Simulation summary

Compound, System, Method, "Distance from the Pt atom to its nearest neighbour, Si (charge +1) [Å]", "Distance from the Pt atom to its nearest neighbour, Si (charge -1) [Å]", "Distance from the Pt atom to its nearest neighbour, Si (charge -2) [Å]"
B20 ruthenium monosilicide, point defect Pt_{i}, DFT (r2SCAN), 2.17, 2.18, 2.17